Simulation summary

When delafossite CuCrO₂ is calculated with r2SCAN+U, the resultant moment per magnetic site with spin orientations relaxed is 0.00 μB. When Cu₃FeRh₄O₉ (P6̄m2, hexagonal) is calculated with r2SCAN+U, the resultant moment per magnetic site with spin orientations relaxed is 0.00 μB.